wurtzite gallium(III) nitride, F–Ca complex (F_N–Ca_Ga)
functional: r2SCAN
binding energy (positive if they attract) (Ca_Ga(-1) + F_N(+2) → Ca_Ga–F_N(+1)): 1.91 eV
binding energy (positive if they attract) (Ca_Ga(-1) + F_N(0) → Ca_Ga–F_N(-1)): 1.06 eV